Calculations on Se-doped AlAs (F-43m, 6.25% of As sites substituted, 1.4×10²¹ cm⁻³) (neutral dopants arranged periodically, cell fixed to the undoped r2SCAN cell) with DFT (r2SCAN) (remark: not checked against measurements) yield a change from spin-orbit coupling in the Fermi level's depth in the band (undoped host with as many electrons in rigid bands) of 0.000 eV. With DFT (r2SCAN), we obtain for Zn2SnO4 (P4122) doped with 1.5×10^21 cm^-3 Zr on Zn sites (6.25% substitution) (dopants neutral and periodically repeated, 6-fold coordinated by O, cell held at the undoped r2SCAN lattice, Wyckoff site symmetry 2) (remark: not checked against measurements; another form is close in energy, and other methods may prefer it) a change from spin-orbit coupling in the Fermi level's depth in the band (undoped host with as many electrons in rigid bands) of -0.001 eV. Calculations on GaP (F-43m) with Sn on 6.25% of the Ga sites (1.5×10²¹ cm⁻³) (periodic array of neutral dopants, at the undoped r2SCAN lattice) with DFT (r2SCAN) (remark: not checked against measurements) yield a change from spin-orbit coupling in the Fermi level's depth in the band (undoped host with as many electrons in rigid bands) of 0.000 eV.